| Compound | Symmetry | System | Theory | Remark | Result |
|---|---|---|---|---|---|
| fct PtCo | - | - | PBEsol | - | lowest optical phonon at the zone centre (negative if imaginary) 162.4 cm⁻¹ |
| Co4Ti4YDy | Cmmm | - | PBEsol | - | calculated band gap 0.00 eV |
| ZrCdAg2S4 | I-42m | -1% biaxial strain in the (100) plane | r2SCAN | - | volume 24.5 Å³/atom |
| Ir4LuLaB4N2 | Cmmm | - | r2SCAN+rVV10 | - | density of states within about 0.4 eV of the Fermi level 0.171 states/eV per atom |
| RuNb2Ti2 | I4/mmm | - | PBEsol | - | density of states within about 0.2 eV of the Fermi level 1.006 states/eV per atom; shear modulus (Hill average) 61.30 GPa; Young's modulus (Hill average) 165.1 GPa; elastic constant C11 281.9 GPa; elastic constant C12 129.1 GPa; elastic constant C13 131.9 GPa |
| Tl6AsPO8 | P3 | - | mTASK | - | hole mass (harmonic mean over directions) 1.645 m_e |
| HfRbCsBr4I2 | Cm | - | LDA | doubtful: it includes the strain energy of another functional's geometry | energy of formation -1.80 eV/atom |
| Li2HgGeTe4 | I-42m | - | vdW-DF-cx | doubtful: it includes the strain energy of another functional's geometry | energy of formation -0.38 eV/atom |
| Ga4PAsSb2 | Pmm2 | -1.5% uniaxial strain along [010] | vdW-DF3-opt2 | without LO-TO splitting | top optical phonon 318 cm-1 |
| Zn3AgIr2 | Cmmm | - | LDA | - | volume 13.4 Å³/atom |
| Sn2CdAs2 | R-3m | +1.5% shear strain between [11-20] and [1-100] | LDA | - | density of states within about 0.2 eV of the Fermi level 0.276 states/eV per atom; energy relative to the unstrained cell 0.554 meV/atom; shear stress 0.502 GPa |
| SnPbSeTe | R3m | - | HSE06 | - | calculated smallest direct gap 0.353 eV |